{"compound": "diamond (C)", "system": "point defect Li(C), S = 3/2 center, net charge 0, symmetry ~C3v", "method": "r2SCAN on HSE06 geometries", "remark": "such values missed their lab check; not corrected for spin contamination", "spin-spin contribution to the zero-field splitting D [MHz]": -432, "spin-spin ZFS parameter abs(E_SS) [MHz]": 0.00}